Simulation summary

Calculations on the third saddle point on the aqueous path for Ti-O bond breaking in Ti(OH)F2-OTi(OH)3 (cluster model for TiO2) by HF and H3O⁺ (3 further explicit waters, etchant at 1 mol/L, its parts already together, a path on which the metal first binds the new group; at this point: Ti-O breaks) with B3LYP-D4/C-PCM yield a titanium–oxygen separation along the bond to the leaving group of 2.940 Å and a magnitude of the imaginary wavenumber of 90 cm-1. With B3LYP-D4/C-PCM, we obtain for the TS3 structure on the Ti–O cleavage pathway of Ti(OH)2F-OTi(OH)3 (a molecular model of TiO2) reacting with H3PO4 in water (3 further explicit waters, etchant at 1 mol/L, a path on which the metal first binds the new group; at this point: Ti-O breaks) (remark: the vibrations don't confirm a saddle) a titanium–oxygen separation along the bond to the leaving group of 3.137 Å and a magnitude of the imaginary wavenumber of 30 cm-1.